Simulation summary

| crystal | space group | system | functional | result |
|---|---|---|---|---|
| KLiZnO2 | C2/m | (110) surface, 9.4 Å film | HISS | ionisation energy 5.0 eV |
| TiTa4W5 | P4/mmm | (101) surface, 9.4 Å film | HSE06 | DOS within ~0.2 eV of EF 0.609 states/eV per atom |